Computed values

At the vdW-DF-C09 level, a sheet of W2CrMoO12 [Cm] (1 layer) shows a calculated VBM–CBM gap of 1.10 eV.

At the r²SCAN+D3(BJ) level, Th3 Y1 [Pm-3m] shows a density of states within about 0.2 eV of the Fermi energy of 1.314 states/eV per atom.

At the PBE level, As1 Bi3 Cl1 O4 Sb1 [P1] shows a cell parameter a of 3.902 Å, a b-axis lattice constant of 6.733 Å, a unit cell dimension c of 7.992 Å, a density of 7.800 g/cc, a mean nearest-neighbour (NN) spacing of 2.360 Å and an average bond length from As to its 4 closest atoms of 2.973 Å.

According to HSEsol, Cd4 S1 Se2 Te1 [P3m1] has a calculated largest gap near E_F of 0.729 eV and a calculated energy separation between the highest filled and lowest empty states of 0.729 eV.

According to PBEsol, Bi2 Sb2 Se3 Te3 [P-1] has a calculated energy separation between the highest filled and lowest empty states of 0.000 eV.

According to r2SCAN, Ir replacing Pt in C2 Cs2 Pt1 [P-3m1] (1 in 6) (remark: doubtful) has a total spin moment per cell of 0.999 Bohr magnetons and a largest on-site spin moment of 0.570 Bohr magnetons.

According to HSE06@PBE, a neutral Ga vacancy in wurtzite GaN [P63mc] (36-atom cell) has a calculated largest gap near E_F of 1.081 eV, a calculated energy separation between the highest filled and lowest empty states of 0.426 eV and a largest on-site spin moment of 0.236 Bohr magnetons. When undoped GaN (P63mc) is measured, the band gap is 3.42 eV (direct).

At the PET-OMat-S (machine-learned potential) level, C3 Ga3 In1 [P-6m2] shows a bulk modulus K of 110 GPa.

At the MACE-MPA-0+D3(BJ) (machine-learned potential) level, InGaSSe [P63mc] shows a bulk modulus K of 29 GPa.

At the r2SCAN level, Na replacing Li in antifluorite Li2S [Fm-3m] (1 in 32) shows a cell parameter a of 5.724 Å, an average of the 4 shortest interatomic distances from the doping site of 2.604 Å and a change in average atomic volume of 1.747 %.

According to PBE, a (111) film of Li2Te (about 11 Å thick, with Cu for the outermost Li) has a calculated E_g^dir of 0.918 eV.

At the PBE level, the Hf1 Pt1 Si2 (100) surface [Pmn21] (4.1 Å film) shows a γ_surf of 1.17 J/m^2.

According to PBE, the (001) surface of Ni3Ga2Sn2 [C2/m] (14.7 Å film) has a mean nearest-neighbour (NN) spacing of 2.464 Å, a film thickness measured between the outermost atomic centers of 12.54 Å and a min. internuclear distance of 2.405 Å.

According to HSE06@PBE, the ordered Si0.5Sn0.5 (0001) surface [P-6m2] (20.9 Å film, hydrogen-capped) has a calculated E_g^dir of 0.738 eV.

At the PBEsol level, a neutral O monovacancy (site 3 of 3) in Mg2 O3 Zn1 [Cc] (36-atom cell) shows an avg. 1NN radial relaxation around the defect (+ outward, − inward) of -0.102 Å and a maximum host-atom displacement Δr_max of 0.232 Å.

According to r2SCAN, the ordered PbS0.6Se0.4 (11-20) surface [R-3m] (4.2 Å film) has a VBM depth below vacuum of 4.99 eV.

According to MACE-MPA-0 (machine-learned potential), O3 Sn1 Zn1 [C2/m] has a G_VRH of 60.67 GPa, a VRH Young's modulus of 154.3 GPa, a Hill-averaged Poisson ratio of 0.271, a v_L (polycrystal) of 5.763 km/s, a v_t (polycrystal) of 3.228 km/s and a Θ_D (elastic) of 452.2 K.

According to r2SCAN, a two-dimensional (2D) nanosheet of Bi1 Sb1 Se2 Te1 has a VBM depth below vacuum of 5.72 eV.

According to PBE, a neutral Li interstitial defect in Al2 N3 Y1 [Cmc21] (36-atom cell, from the pure elements) (remark: doubtful: it includes the strain energy of another functional's geometry) has a formation enthalpy of 2.25 eV.

According to PBE+D3(BJ), P replacing Se (site 8 of 8) in ordered In0.875Ga0.125Se [Pm] (12.5% P) has a cell parameter a of 6.976 Å, a b-axis lattice constant of 4.028 Å, a unit cell dimension c of 16.24 Å, an average of the 3 shortest interatomic distances from the doping site of 2.499 Å and a change in average atomic volume of -1.246 %.

According to PET-OMat-S (machine-learned potential), EuSnN2 [P3m1] has a single-crystal elastic constant C44 of 16.85 GPa, a Hill-averaged Poisson ratio of 0.395, a v_L (polycrystal) of 4.013 km/s, a v_t (polycrystal) of 1.671 km/s and a Θ_D (elastic) of 212.9 K.

According to PBEsol, Ge1 Pb2 [I-4m2] has a density of states within about 0.4 eV of the Fermi energy of 0.277 states/eV per atom.

At the r2SCAN level, a neutral Cs monovacancy in Cs1 O2 [I4/mmm] (under -2% of biaxial strain in the (001) plane, 24-atom cell) shows a density of states within about 0.4 eV of the Fermi energy of 1.567 states/eV per atom.

At the PBE level, Al2 O3 [R3m] shows a calculated largest gap near E_F of 3.978 eV and a calculated energy separation between the highest filled and lowest empty states of 3.978 eV. When Al2 O3 (phase not stated) is measured, the band gap is 8.8 eV (approximate).